formula & space group & system & method & (+1/-1) thermodynamic transition level above the valence band edge [eV] & (+1/-1) thermodynamic transition level below the conduction band edge [eV] \\
\hline
HfO$_{2}$ (hafnium(IV) oxide) & No. 29 & Na-on-Hf substitution (NaHf) & DD-RSH-CAM & 1.94 & 5.18 \\